Calculated properties

quicklime, Sb replacing Ca, site fraction 1/16; r²SCAN+D3(BJ)-ATM; energy of substitution: 7.6 eV
ordered Mg0.4Cd0.4Zn0.2S (Imm2, no. 44), As replacing S (site 5 of 5), site fraction 1/15; DFT-HSE06 (remark: doubtful: it includes the strain energy of another functional's geometry); energy of substitution: 3.1 eV
La2Rh3Ni (R-3m, no. 166), Co replacing Rh, site fraction 1/12; DFT-HSE06; energy of substitution: 2.0 eV
scandium sesquisulfide (Fddd, no. 70), Sb replacing S (site 2 of 2), site fraction 1/24; DFT-r2SCAN; energy of substitution: 3.8 eV